* wurtzite GaN (space group P63mc), O on N's site next to interstitial F, charge +1, spin 1/2, about C1 symmetry, nucleus: Ga with 4 N at 1.89 to 1.95 Å, 1.89 Å from the atom with the most spin: PBEsol on HSE06 geometries (remark: this charge is never the stable one; the isotropic part lacks core polarization) isotropic hf interaction constant a of ⁶⁹Ga -88.6 MHz, axial hyperfine coupling constant b of ⁶⁹Ga (with A∥ = a + 2b) 1.88 MHz
* β-Ga₂O₃, As substitutional on O, charge 0, spin 1/2, on the O site with 3 Ga at a mean 1.91 Å, about Cs symmetry, nucleus: Ga with 4 O at 1.84 to 1.87 Å, 3.02 Å from the atom with the most spin, mean of 2 alike: PBEsol on HSE06 geometries (remark: this charge is never the stable one; the isotropic part lacks core polarization) isotropic hf interaction constant a of ⁶⁹Ga -17.1 MHz, axial hyperfine coupling constant b of ⁶⁹Ga (with A∥ = a + 2b) 1.88 MHz
* InGaZnO4 (space group P2/m), F on O's site next to Li on Zn's site, Ga and Zn ordered in rows, charge +2, spin 1, on the O site with 3 In and 1 Zn at a mean 2.12 Å, about C1 symmetry, nucleus: Ga with 5 O at 1.85 to 2.09 Å, 1.97 Å from the atom with the most spin, mean of 2 alike: DFT-HSE06 (remark: the isotropic part lacks core polarization) isotropic hf interaction constant a of ⁶⁹Ga -33.5 MHz, axial hyperfine coupling constant b of ⁶⁹Ga (with A∥ = a + 2b) 0.54 MHz